Calculated properties

crystal; symmetry; system; theory; result; experiment
Na; Im-3m; -2.25% biaxial strain in the (111) plane, other dimensions held; r2SCAN+D3(BJ)-ATM; "density of states within about 0.2 eV of the Fermi level 0.424 states/eV per atom; mean Fermi velocity 11.38 10⁵ m/s; Drude plasma energy (mean over directions) 6.331 eV; Drude plasma energy (in the basal plane) 6.336 eV; Drude plasma energy (along c) 6.322 eV; resistivity times mean free path, ρλ (mean over directions) 13.55 10⁻¹⁶ Ω m²"; "unstrained Na (Im-3m): plasma energy 5.91 eV (from optical plasma edge, core polarisation neglected); unstrained Na (bcc, Im-3m): plasma energy 5.71 eV (optical)"
WRu3Al2; P4/mmm; biaxial ε∥ = +2%, (100) plane; HISS; "density of states within about 0.2 eV of the Fermi level 0.263 states/eV per atom; mean in-plane stress, positive in tension 8.658 GPa"; -